{"compound": "Mg3BeC8", "space_group": "No. 71", "method": "r2SCAN+rVV10", "formation energy [eV/atom]": 0.45}